First-principles data

When Ba2Pd7Hg3O14 (C2/m) is calculated with DFT (PBE), the E_form is -0.84 eV atom⁻¹.